Crystal, Symmetry, System, Functional, Mean density of states in a window of roughly ±0.4 eV centred on EF [states/eV per atom]
HfTaAlC, P-3m1, "nitrogen substitutional on carbon (next to 6 Ta), 1 out of 8", LAK, 0.293